## In2Ga6P6SbAs in P1, No. 1
revTPSS results
effective mass of electrons: 0.08 m_0

## RuCoAl2 in P21, No. 4
DFT (LDA) results
a: 4.645 Å
b lattice parameter: 4.618 Å
cell parameter along the c axis: 4.657 Å
ρ: 7.113 g/cm^3
mean nearest-neighbour (NN) spacing: 2.382 Å
β (conventional cell): 90.45 degrees

## ordered WS1.5Se0.5 in P3m1, No. 156
rev-vdW-DF2 results
a: 3.202 Å
cell parameter along the c axis: 12.57 Å

## Ge (germanium), (111) surface, 16.4-Å-thick slab passivated with hydrogen
DFT (r2SCAN) results
E_vac − E_VBM: 4.53 eV

## ordered GaP0.2As0.8(11-20) surface in R3m, No. 160, thickness t = 6.0 Å
LAK results
remark: doubtful: it includes the strain energy of another functional's geometry
surface formation energy: 0.77 J m-2

## SnGeSi in Imm2
PBE+D3 results
remark: doubtful: the gap is so narrow that the bands may be crossed or inverted
calculated smallest valence-to-conduction band gap at the same k-point: 0.109 eV

## Cs2LiGaF6 in P-3m1, No. 164, neutral cesium vacancy, simulation box of 30 atoms
PBEsol+D3(BJ) results
total magnetic moment per cell: 1 μB
largest atomic spin magnetic moment: 0.063 μB

## GeSSe in P3m1, No. 156
PET-MAD-S 1.6+D3(BJ) (machine-learned potential) results
atomic volume: 21.1 Å³ per atom

## ordered NbAs0.5P0.5 in Imm2, No. 44, selenium atom occupying an arsenic lattice site, 20% Se doping
TPSS results
near-Fermi-level density of states (DOS, window half-width ≈ 0.4 eV): 0.267 states/eV per atom

## Si3As3N in P63/m, (0001) surface, 7.7 Å film
DFT (r2SCAN) results
calculated smallest valence-to-conduction band gap at the same k-point: 0.883 eV

## ZnAlGaSe4 in I-4
HSE06@PBE results
calculated widest band gap in the vicinity of the Fermi level: 2.881 eV
calculated gap between the highest occupied and lowest unoccupied levels: 2.881 eV

## marcasite-type FeSe2 in Pnnm, (010) surface, 11.6 Å film
DFT (PBE) results
remark: doubtful
work function: 4.92 eV

## InGaSc2Al2N6 in Cm, No. 8
DFT (PBEsol) results
ρ: 4.528 g/cm^3
mean nearest-neighbour (NN) spacing: 1.960 Å
a: 12.12 Å
b lattice parameter: 3.304 Å
cell parameter along the c axis: 7.784 Å
β (conventional cell): 104.0 degrees

## In6AsP2Sb3 in P31m, No. 157
DFT (r2SCAN) results
bulk modulus K: 51 GPa

## CaZrS3 (calcium zirconium sulfide) in Pnma, No. 62, (010) surface, thickness t = 5.5 Å
DFT (PBEsol) results
E_vac − E_VBM: 6.09 eV

## ordered GeS0.5Se0.5 in Pmc21, No. 26
rev-vdW-DF2 results
heat of formation: -0.32 eV atom⁻¹